Computed values

r2SCAN run on cubic BAs, hydrogen–hydrogen defect pair (H_i–H_i), charge 0, C3v symmetry, local vibrational mode: the 5th highest of 6, a bend or wag of H across its bonds to As and B, 2-fold degenerate, in a phonon gap (remark: its lab check passed, but had no case like this; the cell may be too small) finished: harmonic wavenumber = 568 cm-1, harmonic wavenumber (D in place of H at both of the defect's H) = 439 cm-1